Calculated properties

| Crystal | Case | Theory | Remark | Result |
|---|---|---|---|---|
| gas-phase reaction HfI4 + Si(CH3)(OSiH3)3 → Hf(CH3)I3 + SiI(OSiH3)3 | second reactant: a molecular model of a methyl; surface modeled: a low-k organosilicate | transition-state theory with Eckart tunneling on PW6B95-D3(BJ)//ωB97X-D3(BJ) | not checked against measurements; another of the model's groups binds in the highest saddle, which may lie too low | log10 of the rate constant in cm³ molecule⁻¹ s⁻¹ (100 °C, high-pressure limit) -33.7; log10 of the rate constant in cm³ molecule⁻¹ s⁻¹ (200 °C, high-pressure limit) -30.1; log10 of the rate constant in cm³ molecule⁻¹ s⁻¹ (300 °C, high-pressure limit) -27.7; log10 of the rate constant in cm³ molecule⁻¹ s⁻¹ (400 °C, high-pressure limit) -25.9 |
| gas-phase reaction Mo(MeCp)(CO)(NO) + HOSiH2OSiH2OH → MoH(OSiH2OSiH2OH)(MeCp)(CO)(NO) | second reactant: a molecular model of a pair of neighbouring silanols; surface modeled: silica | transition-state theory with Eckart tunneling on r2SCAN-D4//ωB97X-D3(BJ) | not checked against measurements; a proton relay through the neighboring OH wasn't searched, and can be far lower; overstated, as the saddle lies below the reactants | log10 of the rate constant in cm³ molecule⁻¹ s⁻¹ (100 °C, high-pressure limit) -9.6; log10 of the rate constant in cm³ molecule⁻¹ s⁻¹ (200 °C, high-pressure limit) -10.3; log10 of the rate constant in cm³ molecule⁻¹ s⁻¹ (300 °C, high-pressure limit) -11.4; log10 of the rate constant in cm³ molecule⁻¹ s⁻¹ (400 °C, high-pressure limit) -12.3 |
| the gas-phase ligand exchange Si(CH3)3(N(CH3)2) + AlH3 → SiH(CH3)3 + AlH2(N(CH3)2) | - | transition-state theory with Eckart tunneling on ωB97M-V//ωB97X-D3(BJ) | not checked against measurements; overstated, as the saddle lies below the reactants | log10 of the rate constant in cm³ molecule⁻¹ s⁻¹ (100 °C, high-pressure limit) -13.8; log10 of the rate constant in cm³ molecule⁻¹ s⁻¹ (200 °C, high-pressure limit) -14.0; log10 of the rate constant in cm³ molecule⁻¹ s⁻¹ (300 °C, high-pressure limit) -14.1; log10 of the rate constant in cm³ molecule⁻¹ s⁻¹ (400 °C, high-pressure limit) -14.2 |
| gas-phase ligand exchange MoCp(CO)2(NO) + AlCl3 → MoCl(CO)2(NO) + AlCpCl2 | - | transition-state theory with Eckart tunneling on r2SCAN-D4//ωB97X-D3(BJ) | not checked against measurements; in ωB97M-V at 300 °C it's limited by the products' separation, so only an upper bound | log10 of the rate constant in cm³ molecule⁻¹ s⁻¹ (100 °C, high-pressure limit) -28.0; log10 of the rate constant in cm³ molecule⁻¹ s⁻¹ (200 °C, high-pressure limit) -23.7; log10 of the rate constant in cm³ molecule⁻¹ s⁻¹ (300 °C, high-pressure limit) -21.0; log10 of the rate constant in cm³ molecule⁻¹ s⁻¹ (400 °C, high-pressure limit) -19.1 |
| addition channel of the gas-phase WOCl4 + SiH4 reaction leading to W(SiH3)(OH)Cl4 | - | transition-state theory with Eckart tunneling on CCSD(T)//ωB97X-D3(BJ) | not checked against measurements; may be far slower at low pressure; its basis overbinds saddles with such heavy atoms, so the barrier is probably too low | log10 of the rate constant in cm³ molecule⁻¹ s⁻¹ (100 °C, high-pressure limit) -41.3; log10 of the rate constant in cm³ molecule⁻¹ s⁻¹ (200 °C, high-pressure limit) -35.5; log10 of the rate constant in cm³ molecule⁻¹ s⁻¹ (300 °C, high-pressure limit) -31.6; log10 of the rate constant in cm³ molecule⁻¹ s⁻¹ (400 °C, high-pressure limit) -28.8 |
| the gas-phase oxidative addition Rh(CH2CHCH2)(CO)2 + Si2H6 → Rh(CH2CHCH2)(SiH3)2(CO)2 | - | transition-state theory with Eckart tunneling on ωB97M-V//ωB97X-D3(BJ) | this method missed its lab check on rates; may be far slower at low pressure | log10 of the rate constant in cm³ molecule⁻¹ s⁻¹ (100 °C, high-pressure limit) -19.4; log10 of the rate constant in cm³ molecule⁻¹ s⁻¹ (200 °C, high-pressure limit) -18.4; log10 of the rate constant in cm³ molecule⁻¹ s⁻¹ (300 °C, high-pressure limit) -17.8; log10 of the rate constant in cm³ molecule⁻¹ s⁻¹ (400 °C, high-pressure limit) -17.3 |
| the gas-phase ligand exchange Nb(CH3)3Cl2 + Si2H6 → NbH(CH3)3Cl + SiH3SiH2Cl | - | transition-state theory with Eckart tunneling on PBE0-D3(BJ)//ωB97X-D3(BJ) | not checked against measurements | log10 of the rate constant in cm³ molecule⁻¹ s⁻¹ (100 °C, high-pressure limit) -27.5; log10 of the rate constant in cm³ molecule⁻¹ s⁻¹ (200 °C, high-pressure limit) -24.7; log10 of the rate constant in cm³ molecule⁻¹ s⁻¹ (300 °C, high-pressure limit) -22.9; log10 of the rate constant in cm³ molecule⁻¹ s⁻¹ (400 °C, high-pressure limit) -21.6 |
| gas-phase protolysis Rh(CH2CHCH2)3 + HN(CH3)2 → Rh(CH2CHCH2)2(N(CH3)2) + CH3CHCH2 | - | transition-state theory with Eckart tunneling on PBE0-D3(BJ)//ωB97X-D3(BJ) | the same calculation in ωB97M-V missed its lab check on rates | log10 of the rate constant in cm³ molecule⁻¹ s⁻¹ (100 °C, high-pressure limit) -25.4; log10 of the rate constant in cm³ molecule⁻¹ s⁻¹ (200 °C, high-pressure limit) -23.3; log10 of the rate constant in cm³ molecule⁻¹ s⁻¹ (300 °C, high-pressure limit) -21.9; log10 of the rate constant in cm³ molecule⁻¹ s⁻¹ (400 °C, high-pressure limit) -20.9 |
| gas-phase reaction HfCpCl3 + Si(OSiH3)3 → HfCpCl2 + SiCl(OSiH3)3 | second reactant: a molecular model of an E′ centre, which is a threefold Si with an unpaired electron; surface modeled: silica | transition-state theory with Eckart tunneling on r2SCAN-D4//ωB97X-D3(BJ) | not checked against measurements; overstated, as the saddle lies below the reactants; strong spin-orbit coupling is left out | log10 of the rate constant in cm³ molecule⁻¹ s⁻¹ (100 °C, high-pressure limit) -19.1; log10 of the rate constant in cm³ molecule⁻¹ s⁻¹ (200 °C, high-pressure limit) -18.7; log10 of the rate constant in cm³ molecule⁻¹ s⁻¹ (300 °C, high-pressure limit) -18.5; log10 of the rate constant in cm³ molecule⁻¹ s⁻¹ (400 °C, high-pressure limit) -18.2 |
| gas-phase reaction SiCl3(CH2CH2CH3) + B(OH)(OSiH3)2 → SiCl2(CH2CH2CH3)(OB(OSiH3)2) + HCl | second reactant: a molecular model of boron's hydroxyl; surface modeled: silica | transition-state theory with Eckart tunneling on ωB97M-V//ωB97X-D3(BJ) | not checked against measurements; part of the path wasn't followed, so the barrier may be higher | log10 of the rate constant in cm³ molecule⁻¹ s⁻¹ (100 °C, high-pressure limit) -29.4; log10 of the rate constant in cm³ molecule⁻¹ s⁻¹ (200 °C, high-pressure limit) -26.7; log10 of the rate constant in cm³ molecule⁻¹ s⁻¹ (300 °C, high-pressure limit) -24.9; log10 of the rate constant in cm³ molecule⁻¹ s⁻¹ (400 °C, high-pressure limit) -23.6 |
| the gas-phase oxidative addition Mo(CO)5 + SiH2Cl2 → Mo(SiH2Cl)Cl(CO)5 | - | transition-state theory with Eckart tunneling on PW6B95-D3(BJ)//ωB97X-D3(BJ) | the same calculation in ωB97M-V missed its lab check on rates; may be far slower at low pressure | log10 of the rate constant in cm³ molecule⁻¹ s⁻¹ (100 °C, high-pressure limit) -16.8; log10 of the rate constant in cm³ molecule⁻¹ s⁻¹ (200 °C, high-pressure limit) -16.5; log10 of the rate constant in cm³ molecule⁻¹ s⁻¹ (300 °C, high-pressure limit) -16.2; log10 of the rate constant in cm³ molecule⁻¹ s⁻¹ (400 °C, high-pressure limit) -16.0 |
| abstraction TiCl4(g) + H(g) → TiCl3(g) + HCl(g) | - | transition-state theory with Eckart tunneling on PW6B95-D3(BJ)//ωB97X-D3(BJ) | not checked against measurements | log10 of the rate constant in cm³ molecule⁻¹ s⁻¹ (100 °C, high-pressure limit) -12.4; log10 of the rate constant in cm³ molecule⁻¹ s⁻¹ (200 °C, high-pressure limit) -11.9; log10 of the rate constant in cm³ molecule⁻¹ s⁻¹ (300 °C, high-pressure limit) -11.5; log10 of the rate constant in cm³ molecule⁻¹ s⁻¹ (400 °C, high-pressure limit) -11.1 |
| gas-phase ligand exchange between NbCl5 and SiH(CH3)3 to form NbHCl4 and SiCl(CH3)3 | - | transition-state theory with Eckart tunneling on r2SCAN-D4//ωB97X-D3(BJ) | not checked against measurements | log10 of the rate constant in cm³ molecule⁻¹ s⁻¹ (100 °C, high-pressure limit) -21.8; log10 of the rate constant in cm³ molecule⁻¹ s⁻¹ (200 °C, high-pressure limit) -20.4; log10 of the rate constant in cm³ molecule⁻¹ s⁻¹ (300 °C, high-pressure limit) -19.4; log10 of the rate constant in cm³ molecule⁻¹ s⁻¹ (400 °C, high-pressure limit) -18.7 |
| gas-phase ligand exchange between MoF6 and BH3 to form MoHF5 and BH2F | - | transition-state theory with Eckart tunneling on PW6B95-D3(BJ)//ωB97X-D3(BJ) | not checked against measurements | log10 of the rate constant in cm³ molecule⁻¹ s⁻¹ (100 °C, high-pressure limit) -15.4; log10 of the rate constant in cm³ molecule⁻¹ s⁻¹ (200 °C, high-pressure limit) -14.7; log10 of the rate constant in cm³ molecule⁻¹ s⁻¹ (300 °C, high-pressure limit) -14.3; log10 of the rate constant in cm³ molecule⁻¹ s⁻¹ (400 °C, high-pressure limit) -13.9 |
| protonolysis channel of the gas-phase MoF6 + (CH3)3CNH2 reaction leading to Mo((CH3)3CNH)F5 + HF | - | transition-state theory with Eckart tunneling on PBE0-D3(BJ)//ωB97X-D3(BJ) | the same calculation in ωB97M-V missed its lab check on rates | log10 of the rate constant in cm³ molecule⁻¹ s⁻¹ (100 °C, high-pressure limit) -23.9; log10 of the rate constant in cm³ molecule⁻¹ s⁻¹ (200 °C, high-pressure limit) -22.1; log10 of the rate constant in cm³ molecule⁻¹ s⁻¹ (300 °C, high-pressure limit) -20.8; log10 of the rate constant in cm³ molecule⁻¹ s⁻¹ (400 °C, high-pressure limit) -20.0 |
| reaction of IrCl(CO)3 with SiH4 to form Ir(SiH3)(CO)3 and HCl in the gas phase | - | transition-state theory with Eckart tunneling on CCSD(T)//ωB97X-D3(BJ) | not checked against measurements; its basis overbinds saddles with such heavy atoms, so the barrier is probably too low | log10 of the rate constant in cm³ molecule⁻¹ s⁻¹ (100 °C, high-pressure limit) -22.9; log10 of the rate constant in cm³ molecule⁻¹ s⁻¹ (200 °C, high-pressure limit) -20.8; log10 of the rate constant in cm³ molecule⁻¹ s⁻¹ (300 °C, high-pressure limit) -19.4; log10 of the rate constant in cm³ molecule⁻¹ s⁻¹ (400 °C, high-pressure limit) -18.4 |
| gas-phase addition Mo((CH3)3CN)2(N(CH3)2)2 + H2O → Mo((CH3)3CNH)((CH3)3CN)(N(CH3)2)2(OH) | - | transition-state theory with Eckart tunneling on PW6B95-D3(BJ)//ωB97X-D3(BJ) | not checked against measurements; may be far slower at low pressure | log10 of the rate constant in cm³ molecule⁻¹ s⁻¹ (100 °C, high-pressure limit) -21.8; log10 of the rate constant in cm³ molecule⁻¹ s⁻¹ (200 °C, high-pressure limit) -20.4; log10 of the rate constant in cm³ molecule⁻¹ s⁻¹ (300 °C, high-pressure limit) -19.4; log10 of the rate constant in cm³ molecule⁻¹ s⁻¹ (400 °C, high-pressure limit) -18.6 |
| gas-phase abstraction Ru(C6H6)(chd) + H → Ru(cyclo[CH2CHCHCHCHCH])(C6H6) + H2 | chd: 1,3-cyclohexadiene | transition-state theory with Eckart tunneling on PW6B95-D3(BJ)//ωB97X-D3(BJ) | not checked against measurements | log10 of the rate constant in cm³ molecule⁻¹ s⁻¹ (100 °C, high-pressure limit) -12.0; log10 of the rate constant in cm³ molecule⁻¹ s⁻¹ (200 °C, high-pressure limit) -11.8; log10 of the rate constant in cm³ molecule⁻¹ s⁻¹ (300 °C, high-pressure limit) -11.7; log10 of the rate constant in cm³ molecule⁻¹ s⁻¹ (400 °C, high-pressure limit) -11.5 |
| insertion reaction SnCl4 + SiF2 → Sn(SiClF2)Cl3 in the gas phase | - | transition-state theory with Eckart tunneling on PBE0-D3(BJ)//ωB97X-D3(BJ) | the same calculation in ωB97M-V missed its lab check on rates; may be far slower at low pressure | log10 of the rate constant in cm³ molecule⁻¹ s⁻¹ (100 °C, high-pressure limit) -13.8; log10 of the rate constant in cm³ molecule⁻¹ s⁻¹ (200 °C, high-pressure limit) -13.9; log10 of the rate constant in cm³ molecule⁻¹ s⁻¹ (300 °C, high-pressure limit) -13.9; log10 of the rate constant in cm³ molecule⁻¹ s⁻¹ (400 °C, high-pressure limit) -13.9 |
| gas-phase ligand exchange between GeCl4 and SiH3N(CH3)2 to form GeCl3N(CH3)2 and SiH3Cl | - | transition-state theory with Eckart tunneling on ωB97M-V//ωB97X-D3(BJ) | not checked against measurements; part of the path wasn't followed, so the barrier may be higher | log10 of the rate constant in cm³ molecule⁻¹ s⁻¹ (100 °C, high-pressure limit) -23.8; log10 of the rate constant in cm³ molecule⁻¹ s⁻¹ (200 °C, high-pressure limit) -22.1; log10 of the rate constant in cm³ molecule⁻¹ s⁻¹ (300 °C, high-pressure limit) -21.0; log10 of the rate constant in cm³ molecule⁻¹ s⁻¹ (400 °C, high-pressure limit) -20.2 |
| gas-phase reaction Mo(CO)5 + cyclo[NHSiH2NHSiH2] → MoH(cyclo[NSiH2NHSiH2])(CO)5 | second reactant: a molecular model of a silazane ring of two Si; surface modeled: silicon nitride | transition-state theory with Eckart tunneling on PW6B95-D3(BJ)//ωB97X-D3(BJ) | not checked against measurements; a structure keeps a stray imaginary mode | log10 of the rate constant in cm³ molecule⁻¹ s⁻¹ (100 °C, high-pressure limit) -27.1; log10 of the rate constant in cm³ molecule⁻¹ s⁻¹ (200 °C, high-pressure limit) -24.5; log10 of the rate constant in cm³ molecule⁻¹ s⁻¹ (300 °C, high-pressure limit) -22.8; log10 of the rate constant in cm³ molecule⁻¹ s⁻¹ (400 °C, high-pressure limit) -21.5 |
| gas-phase reaction HfCl4 + SiH3OH → Hf(OSiH3)Cl3 + HCl | second reactant: a molecular model of a lone silanol, in its smallest model; surface modeled: silica | transition-state theory with Eckart tunneling on PW6B95-D3(BJ)//ωB97X-D3(BJ) | not checked against measurements | log10 of the rate constant in cm³ molecule⁻¹ s⁻¹ (100 °C, high-pressure limit) -14.1; log10 of the rate constant in cm³ molecule⁻¹ s⁻¹ (200 °C, high-pressure limit) -14.2; log10 of the rate constant in cm³ molecule⁻¹ s⁻¹ (300 °C, high-pressure limit) -14.1; log10 of the rate constant in cm³ molecule⁻¹ s⁻¹ (400 °C, high-pressure limit) -14.1 |
| the gas-phase abstraction Rh(cod)Cp + CH3 → Rh(cyclo[CH2CH2CHCHCH2CHCHCH])Cp + CH4 | cod: 1,5-cyclooctadiene | transition-state theory with Eckart tunneling on PBE0-D3(BJ)//ωB97X-D3(BJ) | not checked against measurements | log10 of the rate constant in cm³ molecule⁻¹ s⁻¹ (100 °C, high-pressure limit) -15.3; log10 of the rate constant in cm³ molecule⁻¹ s⁻¹ (200 °C, high-pressure limit) -14.9; log10 of the rate constant in cm³ molecule⁻¹ s⁻¹ (300 °C, high-pressure limit) -14.6; log10 of the rate constant in cm³ molecule⁻¹ s⁻¹ (400 °C, high-pressure limit) -14.4 |
| gas-phase reaction HN(CH3)2 + SiF(OSiH3)3 → HF + Si(OSiH3)3(N(CH3)2) | second reactant: a molecular model of a fluoride; surface modeled: silica | transition-state theory with Eckart tunneling on r2SCAN-D4//ωB97X-D3(BJ) | not checked against measurements | log10 of the rate constant in cm³ molecule⁻¹ s⁻¹ (100 °C, high-pressure limit) -24.1; log10 of the rate constant in cm³ molecule⁻¹ s⁻¹ (200 °C, high-pressure limit) -22.4; log10 of the rate constant in cm³ molecule⁻¹ s⁻¹ (300 °C, high-pressure limit) -21.2; log10 of the rate constant in cm³ molecule⁻¹ s⁻¹ (400 °C, high-pressure limit) -20.4 |
| gas-phase reaction MoO2Br2 + SiCl(OSiH3)3 → MoO2BrCl + SiBr(OSiH3)3 | second reactant: a molecular model of a chloride; surface modeled: silica | transition-state theory with Eckart tunneling on PBE0-D3(BJ)//ωB97X-D3(BJ) | not checked against measurements | log10 of the rate constant in cm³ molecule⁻¹ s⁻¹ (100 °C, high-pressure limit) -33.1; log10 of the rate constant in cm³ molecule⁻¹ s⁻¹ (200 °C, high-pressure limit) -29.8; log10 of the rate constant in cm³ molecule⁻¹ s⁻¹ (300 °C, high-pressure limit) -27.6; log10 of the rate constant in cm³ molecule⁻¹ s⁻¹ (400 °C, high-pressure limit) -26.0 |
| the gas-phase protolysis TiF4 + HCOOH → Ti(HCOO)F3 + HF | - | transition-state theory with Eckart tunneling on CCSD(T)//ωB97X-D3(BJ) | the same calculation in ωB97M-V missed its lab check on rates; its basis overbinds saddles with such heavy atoms, so the barrier is probably too low | log10 of the rate constant in cm³ molecule⁻¹ s⁻¹ (100 °C, high-pressure limit) -16.8; log10 of the rate constant in cm³ molecule⁻¹ s⁻¹ (200 °C, high-pressure limit) -16.1; log10 of the rate constant in cm³ molecule⁻¹ s⁻¹ (300 °C, high-pressure limit) -15.6; log10 of the rate constant in cm³ molecule⁻¹ s⁻¹ (400 °C, high-pressure limit) -15.3 |
| gas-phase reaction Hf(N(CH3)2)3Cp + cyclo[CH2SiH2CH2SiH2] → Hf(CH2SiH2CH2SiH2N(CH3)2)(N(CH3)2)2Cp | second reactant: a molecular model of a carbosilane ring of two Si; surface modeled: a low-k organosilicate | transition-state theory with Eckart tunneling on PBE0-D3(BJ)//ωB97X-D3(BJ) | not checked against measurements; another of the model's groups binds in the highest saddle, which may lie too low | log10 of the rate constant in cm³ molecule⁻¹ s⁻¹ (100 °C, high-pressure limit) -25.5; log10 of the rate constant in cm³ molecule⁻¹ s⁻¹ (200 °C, high-pressure limit) -23.9; log10 of the rate constant in cm³ molecule⁻¹ s⁻¹ (300 °C, high-pressure limit) -22.7; log10 of the rate constant in cm³ molecule⁻¹ s⁻¹ (400 °C, high-pressure limit) -21.9 |
| the gas-phase reaction WF6 + SiF(OH)(OSiH3)2 → W(OSiF(OSiH3)2)F5 + HF | second reactant: a molecular model of a silanol beside a fluoride; surface modeled: silica | transition-state theory with Eckart tunneling on r2SCAN-D4//ωB97X-D3(BJ) | not checked against measurements | log10 of the rate constant in cm³ molecule⁻¹ s⁻¹ (100 °C, high-pressure limit) -23.4; log10 of the rate constant in cm³ molecule⁻¹ s⁻¹ (200 °C, high-pressure limit) -22.0; log10 of the rate constant in cm³ molecule⁻¹ s⁻¹ (300 °C, high-pressure limit) -21.0; log10 of the rate constant in cm³ molecule⁻¹ s⁻¹ (400 °C, high-pressure limit) -20.2 |
| reaction of Ni(CH2CHCH2)2 with SiH4 to form Ni(CH2CHCH2)(SiH3) and CH3CHCH2 in the gas phase | - | transition-state theory with Eckart tunneling on ωB97M-V//ωB97X-D3(BJ) | not checked against measurements | log10 of the rate constant in cm³ molecule⁻¹ s⁻¹ (100 °C, high-pressure limit) -21.9; log10 of the rate constant in cm³ molecule⁻¹ s⁻¹ (200 °C, high-pressure limit) -20.0; log10 of the rate constant in cm³ molecule⁻¹ s⁻¹ (300 °C, high-pressure limit) -18.7; log10 of the rate constant in cm³ molecule⁻¹ s⁻¹ (400 °C, high-pressure limit) -17.8 |
| the gas-phase oxidative addition IrCp(CO) + CH3OH → IrH(CH3O)Cp(CO) | - | transition-state theory with Eckart tunneling on PW6B95-D3(BJ)//ωB97X-D3(BJ) | the same calculation in ωB97M-V missed its lab check on rates; needs a change of spin, so may be far slower; overstated, as the saddle lies below the reactants; may be far slower at low pressure; a path in another spin may be far faster; strong spin-orbit coupling is left out | log10 of the rate constant in cm³ molecule⁻¹ s⁻¹ (100 °C, singlet path, high-pressure limit) -10.9; log10 of the rate constant in cm³ molecule⁻¹ s⁻¹ (200 °C, singlet path, high-pressure limit) -11.8; log10 of the rate constant in cm³ molecule⁻¹ s⁻¹ (300 °C, singlet path, high-pressure limit) -12.4; log10 of the rate constant in cm³ molecule⁻¹ s⁻¹ (400 °C, singlet path, high-pressure limit) -12.8 |
| gas-phase reaction Ru(C2H5)Cp(CO)2 + cyclo[CH2SiH2CH2SiH2] → Ru(CH2SiH2CH2SiH2CH2CH3)Cp(CO)2 | second reactant: a molecular model of a carbosilane ring of two Si; surface modeled: a low-k organosilicate | transition-state theory with Eckart tunneling on PBE0-D3(BJ)//ωB97X-D3(BJ) | not checked against measurements; part of the path wasn't followed, so the barrier may be higher | log10 of the rate constant in cm³ molecule⁻¹ s⁻¹ (100 °C, high-pressure limit) -46.0; log10 of the rate constant in cm³ molecule⁻¹ s⁻¹ (200 °C, high-pressure limit) -39.6; log10 of the rate constant in cm³ molecule⁻¹ s⁻¹ (300 °C, high-pressure limit) -35.4; log10 of the rate constant in cm³ molecule⁻¹ s⁻¹ (400 °C, high-pressure limit) -32.4 |
| the gas-phase ligand exchange GaF3 + SiH2Cl2 → GaHF2 + SiHCl2F | - | transition-state theory with Eckart tunneling on ωB97M-V//ωB97X-D3(BJ) | not checked against measurements | log10 of the rate constant in cm³ molecule⁻¹ s⁻¹ (100 °C, high-pressure limit) -15.5; log10 of the rate constant in cm³ molecule⁻¹ s⁻¹ (200 °C, high-pressure limit) -15.3; log10 of the rate constant in cm³ molecule⁻¹ s⁻¹ (300 °C, high-pressure limit) -15.1; log10 of the rate constant in cm³ molecule⁻¹ s⁻¹ (400 °C, high-pressure limit) -15.0 |